Computed values

Within transition-state theory with Eckart tunneling on PBE0-D3(BJ)//ωB97X-D3(BJ), the reaction of Ir(acac)(CO)2 with TiCl4 in the gas phase to give IrCl(CO)2 and Ti(acac)Cl3 (acac: acetylacetonate) (remark: not checked against measurements) is found to have a log10 of the rate constant in cm³ molecule⁻¹ s⁻¹ (100 °C, high-pressure limit) of -18.7, a log10 of the rate constant in cm³ molecule⁻¹ s⁻¹ (200 °C, high-pressure limit) of -18.0, a log10 of the rate constant in cm³ molecule⁻¹ s⁻¹ (300 °C, high-pressure limit) of -17.5 and a log10 of the rate constant in cm³ molecule⁻¹ s⁻¹ (400 °C, high-pressure limit) of -17.2.

the gas-phase reaction Cu(acac)2 + NH2 → Cu(CH3C(O)CHC(CH2)O)(acac) + NH3 (acac: acetylacetonate) was studied in transition-state theory with Eckart tunneling on PW6B95-D3(BJ)//ωB97X-D3(BJ) (remark: not checked against measurements), where its log10 of the rate constant in cm³ molecule⁻¹ s⁻¹ (100 °C, high-pressure limit) equals -15.2, its log10 of the rate constant in cm³ molecule⁻¹ s⁻¹ (200 °C, high-pressure limit) equals -14.8, its log10 of the rate constant in cm³ molecule⁻¹ s⁻¹ (300 °C, high-pressure limit) equals -14.5 and its log10 of the rate constant in cm³ molecule⁻¹ s⁻¹ (400 °C, high-pressure limit) equals -14.2.

gas-phase ligand exchange between WO(CH3)F3 and Al(CH3)3 to form WO(CH3)2F2 and Al(CH3)2F was studied in transition-state theory with Eckart tunneling on PBE0-D3(BJ)//ωB97X-D3(BJ) (ωB97X-V for some structures) (remark: not checked against measurements; overstated, as the saddle lies below the reactants), where its log10 of the rate constant in cm³ molecule⁻¹ s⁻¹ (100 °C, high-pressure limit) equals -9.8, its log10 of the rate constant in cm³ molecule⁻¹ s⁻¹ (200 °C, high-pressure limit) equals -10.8, its log10 of the rate constant in cm³ molecule⁻¹ s⁻¹ (300 °C, high-pressure limit) equals -11.6 and its log10 of the rate constant in cm³ molecule⁻¹ s⁻¹ (400 °C, high-pressure limit) equals -12.1.

Within transition-state theory with Eckart tunneling on PBE0-D3(BJ)//ωB97X-D3(BJ), the protonolysis reaction ZrCl4(g) + CH3CH2OH(g) → Zr(CH3CH2O)Cl3(g) + HCl(g) (remark: the same calculation in ωB97M-V missed its lab check on rates) is found to have a log10 of the rate constant in cm³ molecule⁻¹ s⁻¹ (100 °C, high-pressure limit) of -13.6, a log10 of the rate constant in cm³ molecule⁻¹ s⁻¹ (200 °C, high-pressure limit) of -13.7, a log10 of the rate constant in cm³ molecule⁻¹ s⁻¹ (300 °C, high-pressure limit) of -13.8 and a log10 of the rate constant in cm³ molecule⁻¹ s⁻¹ (400 °C, high-pressure limit) of -13.8.

the gas-phase insertion Pt(CH3)2(CO)2 + SiF2 → Pt(SiF2CH3)(CH3)(CO)2 was studied in transition-state theory with Eckart tunneling on r2SCAN-D4//ωB97X-D3(BJ) (remark: the same calculation in ωB97M-V missed its lab check on rates; may be far slower at low pressure), where its log10 of the rate constant in cm³ molecule⁻¹ s⁻¹ (100 °C, high-pressure limit) equals -12.6, its log10 of the rate constant in cm³ molecule⁻¹ s⁻¹ (200 °C, high-pressure limit) equals -13.1, its log10 of the rate constant in cm³ molecule⁻¹ s⁻¹ (300 °C, high-pressure limit) equals -13.4 and its log10 of the rate constant in cm³ molecule⁻¹ s⁻¹ (400 °C, high-pressure limit) equals -13.6.

the gas-phase abstraction Ru(CH2CHCH2)2(cod) + OH → Ru(cyclo[CH2CH2CHCHCH2CHCHCH])(CH2CHCH2)2 + H2O (cod: 1,5-cyclooctadiene) was studied in transition-state theory with Eckart tunneling on ωB97M-V//ωB97X-D3(BJ) (remark: not checked against measurements; overstated, as the saddle lies below the reactants), where its log10 of the rate constant in cm³ molecule⁻¹ s⁻¹ (100 °C, high-pressure limit) equals -12.1, its log10 of the rate constant in cm³ molecule⁻¹ s⁻¹ (200 °C, high-pressure limit) equals -12.2, its log10 of the rate constant in cm³ molecule⁻¹ s⁻¹ (300 °C, high-pressure limit) equals -12.2 and its log10 of the rate constant in cm³ molecule⁻¹ s⁻¹ (400 °C, high-pressure limit) equals -12.2.

gas-phase ligand exchange between SiF4 and SiH2Cl2 to form SiHF3 and SiHCl2F was studied in transition-state theory with Eckart tunneling on r2SCAN-D4//ωB97X-D3(BJ) (remark: not checked against measurements), where its log10 of the rate constant in cm³ molecule⁻¹ s⁻¹ (100 °C, high-pressure limit) equals -36.8, its log10 of the rate constant in cm³ molecule⁻¹ s⁻¹ (200 °C, high-pressure limit) equals -32.0, its log10 of the rate constant in cm³ molecule⁻¹ s⁻¹ (300 °C, high-pressure limit) equals -28.8 and its log10 of the rate constant in cm³ molecule⁻¹ s⁻¹ (400 °C, high-pressure limit) equals -26.6.

the gas-phase reaction Hf(MeCp)2(CH3)2 + SiF(OH)(OSiH3)2 → Hf(OSiF(OSiH3)2)(MeCp)2(CH3) + CH4 (second reactant: a molecular model of a silanol beside a fluoride; surface modeled: silica) was studied in transition-state theory with Eckart tunneling on ωB97M-V//ωB97X-D3(BJ) (remark: not checked against measurements; overstated, as the saddle lies below the reactants), where its log10 of the rate constant in cm³ molecule⁻¹ s⁻¹ (100 °C, high-pressure limit) equals -18.7, its log10 of the rate constant in cm³ molecule⁻¹ s⁻¹ (200 °C, high-pressure limit) equals -18.6, its log10 of the rate constant in cm³ molecule⁻¹ s⁻¹ (300 °C, high-pressure limit) equals -18.5 and its log10 of the rate constant in cm³ molecule⁻¹ s⁻¹ (400 °C, high-pressure limit) equals -18.4.

the protonolysis reaction W(CH3)6(g) + N2H4(g) → W(NH2NH)(CH3)5(g) + CH4(g) was studied in transition-state theory with Eckart tunneling on ωB97M-V//ωB97X-D3(BJ) (remark: this method missed its lab check on rates), where its log10 of the rate constant in cm³ molecule⁻¹ s⁻¹ (100 °C, high-pressure limit) equals -24.1, its log10 of the rate constant in cm³ molecule⁻¹ s⁻¹ (200 °C, high-pressure limit) equals -22.5, its log10 of the rate constant in cm³ molecule⁻¹ s⁻¹ (300 °C, high-pressure limit) equals -21.4 and its log10 of the rate constant in cm³ molecule⁻¹ s⁻¹ (400 °C, high-pressure limit) equals -20.6.

Within transition-state theory with Eckart tunneling on PW6B95-D3(BJ)//ωB97X-D3(BJ), the gas-phase protolysis Pt(CH3)3Cp + HCOOH → Pt(HCOO)(CH3)3 + CpH (remark: the same calculation in ωB97M-V missed its lab check on rates; part of the path wasn't followed, so the barrier may be higher) is found to have a log10 of the rate constant in cm³ molecule⁻¹ s⁻¹ (100 °C, high-pressure limit) of -26.0, a log10 of the rate constant in cm³ molecule⁻¹ s⁻¹ (200 °C, high-pressure limit) of -23.8, a log10 of the rate constant in cm³ molecule⁻¹ s⁻¹ (300 °C, high-pressure limit) of -22.3 and a log10 of the rate constant in cm³ molecule⁻¹ s⁻¹ (400 °C, high-pressure limit) of -21.2.

Within transition-state theory with Eckart tunneling on CCSD(T)//ωB97X-D3(BJ), the protonolysis reaction TaH2I3(g) + H2(g) → TaH3I2(g) + HI(g) (remark: the same calculation in ωB97M-V missed its lab check on rates; its basis overbinds saddles with such heavy atoms, so the barrier is probably too low) is found to have a log10 of the rate constant in cm³ molecule⁻¹ s⁻¹ (100 °C, high-pressure limit) of -30.5, a log10 of the rate constant in cm³ molecule⁻¹ s⁻¹ (200 °C, high-pressure limit) of -26.4, a log10 of the rate constant in cm³ molecule⁻¹ s⁻¹ (300 °C, high-pressure limit) of -23.8 and a log10 of the rate constant in cm³ molecule⁻¹ s⁻¹ (400 °C, high-pressure limit) of -21.9.

Within transition-state theory with Eckart tunneling on r2SCAN-D4//ωB97X-D3(BJ), the oxidative addition Pt(CH3)2(CO)(g) + N2H4(g) → Pt(CH3)2(NH2)2(CO)(g) (remark: the same calculation in ωB97M-V missed its lab check on rates; spin-contaminated; may be far slower at low pressure) is found to have a log10 of the rate constant in cm³ molecule⁻¹ s⁻¹ (100 °C, high-pressure limit) of -28.8, a log10 of the rate constant in cm³ molecule⁻¹ s⁻¹ (200 °C, high-pressure limit) of -25.8, a log10 of the rate constant in cm³ molecule⁻¹ s⁻¹ (300 °C, high-pressure limit) of -23.8 and a log10 of the rate constant in cm³ molecule⁻¹ s⁻¹ (400 °C, high-pressure limit) of -22.3.

the gas-phase protolysis ScCp2Cl + HCOOH → Sc(HCOO)Cp2 + HCl was studied in transition-state theory with Eckart tunneling on PW6B95-D3(BJ)//ωB97X-D3(BJ) (remark: the same calculation in ωB97M-V missed its lab check on rates; overstated, as the saddle lies below the reactants), where its log10 of the rate constant in cm³ molecule⁻¹ s⁻¹ (100 °C, high-pressure limit) equals -12.2, its log10 of the rate constant in cm³ molecule⁻¹ s⁻¹ (200 °C, high-pressure limit) equals -12.9, its log10 of the rate constant in cm³ molecule⁻¹ s⁻¹ (300 °C, high-pressure limit) equals -13.3 and its log10 of the rate constant in cm³ molecule⁻¹ s⁻¹ (400 °C, high-pressure limit) equals -13.5.

Within transition-state theory with Eckart tunneling on PBE0-D3(BJ)//ωB97X-D3(BJ), the gas-phase protolysis SiH(N(CH3)2)3 + HBr → SiHBr(N(CH3)2)2 + HN(CH3)2 (remark: the same calculation in ωB97M-V missed its lab check on rates; overstated, as the saddle lies below the reactants) is found to have a log10 of the rate constant in cm³ molecule⁻¹ s⁻¹ (100 °C, high-pressure limit) of -11.1, a log10 of the rate constant in cm³ molecule⁻¹ s⁻¹ (200 °C, high-pressure limit) of -11.7, a log10 of the rate constant in cm³ molecule⁻¹ s⁻¹ (300 °C, high-pressure limit) of -12.1 and a log10 of the rate constant in cm³ molecule⁻¹ s⁻¹ (400 °C, high-pressure limit) of -12.3.

HfI4 + CH3C(O)OH → Hf(CH3C(O)O)I3 + HI (protonolysis, gas phase) was studied in transition-state theory with Eckart tunneling on ωB97M-V//ωB97X-D3(BJ) (remark: this method missed its lab check on rates), where its log10 of the rate constant in cm³ molecule⁻¹ s⁻¹ (100 °C, high-pressure limit) equals -14.3, its log10 of the rate constant in cm³ molecule⁻¹ s⁻¹ (200 °C, high-pressure limit) equals -14.4, its log10 of the rate constant in cm³ molecule⁻¹ s⁻¹ (300 °C, high-pressure limit) equals -14.3 and its log10 of the rate constant in cm³ molecule⁻¹ s⁻¹ (400 °C, high-pressure limit) equals -14.3.

Within transition-state theory with Eckart tunneling on CCSD(T)//ωB97X-D3(BJ), AlCl3 + CH3C(O)OH → Al(CH3C(O)O)Cl2 + HCl (protonolysis, gas phase) (remark: the same calculation in ωB97M-V missed its lab check on rates; overstated, as the saddle lies below the reactants) is found to have a log10 of the rate constant in cm³ molecule⁻¹ s⁻¹ (100 °C, high-pressure limit) of -10.1, a log10 of the rate constant in cm³ molecule⁻¹ s⁻¹ (200 °C, high-pressure limit) of -10.9, a log10 of the rate constant in cm³ molecule⁻¹ s⁻¹ (300 °C, high-pressure limit) of -11.4 and a log10 of the rate constant in cm³ molecule⁻¹ s⁻¹ (400 °C, high-pressure limit) of -11.7.

the protonolysis reaction MoBr4(g) + N2H4(g) → Mo(NH2NH)Br3(g) + HBr(g) was studied in transition-state theory with Eckart tunneling on PBE0-D3(BJ)//ωB97X-D3(BJ) (remark: the same calculation in ωB97M-V missed its lab check on rates; overstated, as the saddle lies below the reactants), where its log10 of the rate constant in cm³ molecule⁻¹ s⁻¹ (100 °C, high-pressure limit) equals -12.4, its log10 of the rate constant in cm³ molecule⁻¹ s⁻¹ (200 °C, high-pressure limit) equals -12.7, its log10 of the rate constant in cm³ molecule⁻¹ s⁻¹ (300 °C, high-pressure limit) equals -12.8 and its log10 of the rate constant in cm³ molecule⁻¹ s⁻¹ (400 °C, high-pressure limit) equals -12.9.

the protonolysis reaction Ta(CH3O)Br4(g) + CH3OH(g) → Ta(CH3O)2Br3(g) + HBr(g) was studied in transition-state theory with Eckart tunneling on ωB97M-V//ωB97X-D3(BJ) (remark: this method missed its lab check on rates; overstated, as the saddle lies below the reactants), where its log10 of the rate constant in cm³ molecule⁻¹ s⁻¹ (100 °C, high-pressure limit) equals -13.5, its log10 of the rate constant in cm³ molecule⁻¹ s⁻¹ (200 °C, high-pressure limit) equals -13.8, its log10 of the rate constant in cm³ molecule⁻¹ s⁻¹ (300 °C, high-pressure limit) equals -14.0 and its log10 of the rate constant in cm³ molecule⁻¹ s⁻¹ (400 °C, high-pressure limit) equals -14.1.

SiH2I2 + SiHCl → SiH2ISiHClI (insertion, gas phase) was studied in transition-state theory with Eckart tunneling on PBE0-D3(BJ)//ωB97X-D3(BJ) (remark: the same calculation in ωB97M-V missed its lab check on rates; overstated, as the saddle lies below the reactants; may be far slower at low pressure), where its log10 of the rate constant in cm³ molecule⁻¹ s⁻¹ (100 °C, high-pressure limit) equals -9.7, its log10 of the rate constant in cm³ molecule⁻¹ s⁻¹ (200 °C, high-pressure limit) equals -10.5, its log10 of the rate constant in cm³ molecule⁻¹ s⁻¹ (300 °C, high-pressure limit) equals -11.1 and its log10 of the rate constant in cm³ molecule⁻¹ s⁻¹ (400 °C, high-pressure limit) equals -11.6.

Within transition-state theory with Eckart tunneling on PBE0-D3(BJ)//ωB97X-D3(BJ), the gas-phase ligand exchange Mo((CH3)3CN)2(N(CH3)2)2 + SiH2Cl2 → MoH((CH3)3CN)2(N(CH3)2) + SiHCl2N(CH3)2 (remark: not checked against measurements; overstated, as the saddle lies below the reactants) is found to have a log10 of the rate constant in cm³ molecule⁻¹ s⁻¹ (100 °C, high-pressure limit) of -16.2, a log10 of the rate constant in cm³ molecule⁻¹ s⁻¹ (200 °C, high-pressure limit) of -16.5, a log10 of the rate constant in cm³ molecule⁻¹ s⁻¹ (300 °C, high-pressure limit) of -16.6 and a log10 of the rate constant in cm³ molecule⁻¹ s⁻¹ (400 °C, high-pressure limit) of -16.7.

the gas-phase reaction HfCpCl3 + B(OH)(OSiH3)2 → Hf(OB(OSiH3)2)Cl3 + CpH (second reactant: a molecular model of boron's hydroxyl; surface modeled: silica) was studied in transition-state theory with Eckart tunneling on r2SCAN-D4//ωB97X-D3(BJ) (remark: not checked against measurements; another of the model's groups binds in the highest saddle, which may lie too low; part of the path wasn't followed, so the barrier may be higher), where its log10 of the rate constant in cm³ molecule⁻¹ s⁻¹ (100 °C, high-pressure limit) equals -23.6, its log10 of the rate constant in cm³ molecule⁻¹ s⁻¹ (200 °C, high-pressure limit) equals -22.3, its log10 of the rate constant in cm³ molecule⁻¹ s⁻¹ (300 °C, high-pressure limit) equals -21.4 and its log10 of the rate constant in cm³ molecule⁻¹ s⁻¹ (400 °C, high-pressure limit) equals -20.7.

the gas-phase protolysis NbCl5 + HBr → NbBrCl4 + HCl was studied in transition-state theory with Eckart tunneling on PBE0-D3(BJ)//ωB97X-D3(BJ) (remark: the same calculation in ωB97M-V missed its lab check on rates), where its log10 of the rate constant in cm³ molecule⁻¹ s⁻¹ (100 °C, high-pressure limit) equals -14.9, its log10 of the rate constant in cm³ molecule⁻¹ s⁻¹ (200 °C, high-pressure limit) equals -14.5, its log10 of the rate constant in cm³ molecule⁻¹ s⁻¹ (300 °C, high-pressure limit) equals -14.2 and its log10 of the rate constant in cm³ molecule⁻¹ s⁻¹ (400 °C, high-pressure limit) equals -13.9.

Within transition-state theory with Eckart tunneling on ωB97M-V//ωB97X-D3(BJ), the gas-phase protolysis TaCp(CO)4 + CH3OH → Ta(CH3O)(CO)4 + CpH (remark: this method missed its lab check on rates) is found to have a log10 of the rate constant in cm³ molecule⁻¹ s⁻¹ (100 °C, high-pressure limit) of -31.9, a log10 of the rate constant in cm³ molecule⁻¹ s⁻¹ (200 °C, high-pressure limit) of -28.3, a log10 of the rate constant in cm³ molecule⁻¹ s⁻¹ (300 °C, high-pressure limit) of -25.9 and a log10 of the rate constant in cm³ molecule⁻¹ s⁻¹ (400 °C, high-pressure limit) of -24.2.

gas-phase ligand exchange between InF3 and SiH2Cl2 to form InHF2 and SiHCl2F was studied in transition-state theory with Eckart tunneling on CCSD(T)//ωB97X-D3(BJ) (remark: not checked against measurements; overstated, as the saddle lies below the reactants; its basis overbinds saddles with such heavy atoms, so the barrier is probably too low), where its log10 of the rate constant in cm³ molecule⁻¹ s⁻¹ (100 °C, high-pressure limit) equals -13.5, its log10 of the rate constant in cm³ molecule⁻¹ s⁻¹ (200 °C, high-pressure limit) equals -13.7, its log10 of the rate constant in cm³ molecule⁻¹ s⁻¹ (300 °C, high-pressure limit) equals -13.8 and its log10 of the rate constant in cm³ molecule⁻¹ s⁻¹ (400 °C, high-pressure limit) equals -13.9.

Within transition-state theory with Eckart tunneling on ωB97M-V//ωB97X-D3(BJ), the gas-phase oxygen atom transfer reaction RuCl2(CO)2 + N2O → RuOCl2(CO)2 + N2 (remark: this method missed its lab check on rates; a far lower saddle may exist) is found to have a log10 of the rate constant in cm³ molecule⁻¹ s⁻¹ (100 °C, high-pressure limit) of -26.4, a log10 of the rate constant in cm³ molecule⁻¹ s⁻¹ (200 °C, high-pressure limit) of -23.6, a log10 of the rate constant in cm³ molecule⁻¹ s⁻¹ (300 °C, high-pressure limit) of -21.7 and a log10 of the rate constant in cm³ molecule⁻¹ s⁻¹ (400 °C, high-pressure limit) of -20.3.

the protonolysis reaction WBr4I(g) + HI(g) → WBr3I2(g) + HBr(g) was studied in transition-state theory with Eckart tunneling on PW6B95-D3(BJ)//ωB97X-D3(BJ) (remark: the same calculation in ωB97M-V missed its lab check on rates; strong spin-orbit coupling is left out), where its log10 of the rate constant in cm³ molecule⁻¹ s⁻¹ (100 °C, high-pressure limit) equals -15.7, its log10 of the rate constant in cm³ molecule⁻¹ s⁻¹ (200 °C, high-pressure limit) equals -15.3, its log10 of the rate constant in cm³ molecule⁻¹ s⁻¹ (300 °C, high-pressure limit) equals -15.0 and its log10 of the rate constant in cm³ molecule⁻¹ s⁻¹ (400 °C, high-pressure limit) equals -14.8.

Within transition-state theory with Eckart tunneling on PW6B95-D3(BJ)//ωB97X-D3(BJ), gas-phase ligand exchange between WH(CH3)5 and SiH4 to form WH2(CH3)4 and SiH3CH3 (remark: not checked against measurements) is found to have a log10 of the rate constant in cm³ molecule⁻¹ s⁻¹ (100 °C, high-pressure limit) of -18.9, a log10 of the rate constant in cm³ molecule⁻¹ s⁻¹ (200 °C, high-pressure limit) of -18.0, a log10 of the rate constant in cm³ molecule⁻¹ s⁻¹ (300 °C, high-pressure limit) of -17.4 and a log10 of the rate constant in cm³ molecule⁻¹ s⁻¹ (400 °C, high-pressure limit) of -16.9.

the gas-phase abstraction Pt(acac)2 + O → Pt(CH3C(O)CHC(CH2)O)(acac) + OH (acac: acetylacetonate) was studied in transition-state theory with Eckart tunneling on r2SCAN-D4//ωB97X-D3(BJ) (remark: not checked against measurements), where its log10 of the rate constant in cm³ molecule⁻¹ s⁻¹ (100 °C, high-pressure limit) equals -9.3, its log10 of the rate constant in cm³ molecule⁻¹ s⁻¹ (200 °C, high-pressure limit) equals -9.3, its log10 of the rate constant in cm³ molecule⁻¹ s⁻¹ (300 °C, high-pressure limit) equals -9.5 and its log10 of the rate constant in cm³ molecule⁻¹ s⁻¹ (400 °C, high-pressure limit) equals -9.6.

Within transition-state theory with Eckart tunneling on PBE0-D3(BJ)//ωB97X-D3(BJ), the gas-phase ligand exchange Co(Me-amd)2 + BH3 → CoH(Me-amd) + BH2N(C(CH3)(NCH3))(CH3) (Me-amd: N,N'-dimethylacetamidinate) (remark: not checked against measurements; in ωB97M-V at 300 °C it's limited by collisions, so only an upper bound; a far lower saddle may exist; overstated, as the saddle lies below the reactants; the pair may be trapped as a complex; a second search found a slower path, over a saddle) is found to have a log10 of the rate constant in cm³ molecule⁻¹ s⁻¹ (100 °C, high-pressure limit) of -9.2, a log10 of the rate constant in cm³ molecule⁻¹ s⁻¹ (200 °C, high-pressure limit) of -9.2, a log10 of the rate constant in cm³ molecule⁻¹ s⁻¹ (300 °C, high-pressure limit) of -9.1 and a log10 of the rate constant in cm³ molecule⁻¹ s⁻¹ (400 °C, high-pressure limit) of -9.1.

Within transition-state theory with Eckart tunneling on ωB97M-V//ωB97X-D3(BJ), the homogeneous gas-phase silylation step RuCl4 + SiHCl3 → Ru(SiCl3)Cl3 + HCl (remark: not checked against measurements; a ground state's spin is unsure) is found to have a log10 of the rate constant in cm³ molecule⁻¹ s⁻¹ (100 °C, high-pressure limit) of -29.9, a log10 of the rate constant in cm³ molecule⁻¹ s⁻¹ (200 °C, high-pressure limit) of -26.6, a log10 of the rate constant in cm³ molecule⁻¹ s⁻¹ (300 °C, high-pressure limit) of -24.5 and a log10 of the rate constant in cm³ molecule⁻¹ s⁻¹ (400 °C, high-pressure limit) of -22.9.

Within transition-state theory with Eckart tunneling on r2SCAN-D4//ωB97X-D3(BJ), CrO2Cl2 + SiF2 → CrO2(SiClF2)Cl (insertion, gas phase) (remark: the same calculation in ωB97M-V missed its lab check on rates; may be far slower at low pressure) is found to have a log10 of the rate constant in cm³ molecule⁻¹ s⁻¹ (100 °C, high-pressure limit) of -14.9, a log10 of the rate constant in cm³ molecule⁻¹ s⁻¹ (200 °C, high-pressure limit) of -14.7, a log10 of the rate constant in cm³ molecule⁻¹ s⁻¹ (300 °C, high-pressure limit) of -14.6 and a log10 of the rate constant in cm³ molecule⁻¹ s⁻¹ (400 °C, high-pressure limit) of -14.5.

the gas-phase abstraction Mo((CH3)3CN)2(N(CH3)2)2 + CH3 → Mo(CH3C(CH2)(CH3)N)((CH3)3CN)(N(CH3)2)2 + CH4 was studied in transition-state theory with Eckart tunneling on PBE0-D3(BJ)//ωB97X-D3(BJ) (remark: not checked against measurements), where its log10 of the rate constant in cm³ molecule⁻¹ s⁻¹ (100 °C, high-pressure limit) equals -17.8, its log10 of the rate constant in cm³ molecule⁻¹ s⁻¹ (200 °C, high-pressure limit) equals -17.0, its log10 of the rate constant in cm³ molecule⁻¹ s⁻¹ (300 °C, high-pressure limit) equals -16.4 and its log10 of the rate constant in cm³ molecule⁻¹ s⁻¹ (400 °C, high-pressure limit) equals -15.9.